Computed values

With DFT-r2SCAN, we obtain for the (112) surface of YPdSn2 in Cmcm a WF of 4.1 eV. With r2SCAN+rVV10, we obtain for orthorhombic ZnNd₃O(010) surface in Cmcm, no. 63 a WF of 3.2 eV. Calculations on monoclinic ZrZnCuTe₃(201̄) surface in C2/m, no. 12 with DFT-r2SCAN yield a WF of 3.9 eV. With r2SCAN+rVV10, we obtain for cubic CdLi₂Sb(110) surface in Fm3̄m, no. 225 a WF of 3.8 eV. With DFT-r2SCAN, we obtain for orthorhombic Rh₃Ho₂Si₅(101) surface in Ibam, no. 72 a WF of 4.2 eV. With DFT-r2SCAN, we obtain for the (110) surface of VMnGa5 in Cmmm a WF of 4.4 eV. Calculations on cubic AcSb(100) surface in Fm3̄m, no. 225 with r2SCAN+rVV10 yield a WF of 3.8 eV. With DFT-r2SCAN, we obtain for trigonal AlRh₂Ge₂(011̄2) surface in P3̄m1, no. 164 a WF of 4.8 eV. Calculations on the (10-10) surface of YMoN2 in P63/mmc with DFT-r2SCAN yield a WF of 3.8 eV. Calculations on tetragonal Nb₃Si₂(111) surface in P4/mbm, no. 127 with DFT-r2SCAN yield a WF of 4.4 eV. With DFT-r2SCAN, we obtain for orthorhombic PdIr₂(001) surface in Immm, no. 71 a WF of 4.9 eV. With DFT-r2SCAN, we obtain for cubic NiSc(211) surface in Pm3̄m, no. 221 (ISPIN = 1) a WF of 3.3 eV. Calculations on tetragonal PdYSb(001) surface in P4/nmm, no. 129 with DFT-r2SCAN yield a WF of 3.0 eV. Calculations on the (101) surface of ZrMoGe in Pnma with DFT-r2SCAN yield a WF of 3.7 eV. With DFT-r2SCAN, we obtain for monoclinic Sn₄Ni₃(111̄) surface in C2/m, no. 12 (ISPIN = 1) a WF of 4.4 eV. With DFT-r2SCAN, we obtain for the (0001) surface of CaNi in R-3m a WF of 2.9 eV. Calculations on the (112) surface of CeZn2Al2 in I4/mmm with DFT-r2SCAN yield a WF of 3.7 eV. Calculations on tetragonal Cr₂B(310) surface in I4/mcm, no. 140 (ISPIN = 1) with DFT-r2SCAN yield a WF of 4.7 eV. As measured, Cr2B (phase not stated) has a work function of 2.46 eV (thermionic emission). Calculations on tetragonal Pd₂Ta₅(001) surface in I4/mmm, no. 139 with DFT-r2SCAN yield a WF of 4.4 eV. With DFT-PBEsol, we obtain for monoclinic CoZr₂P(012) surface in P2₁/m, no. 11 (ISPIN = 1) a WF of 4.0 eV. With DFT-r2SCAN, we obtain for orthorhombic GaSmCa(101) surface in Pnma, no. 62 a WF of 3.1 eV. With r2SCAN+rVV10, we obtain for the (011) surface of ScTi2N2 in Immm a WF of 3.8 eV. Calculations on orthorhombic Ga₃Fe₃Mn₂(112) surface in Pmmm, no. 47 with DFT-r2SCAN yield a WF of 4.6 eV. Calculations on tetragonal ZnPd₃(112) surface in I4/mmm, no. 139 with DFT-r2SCAN yield a WF of 4.9 eV.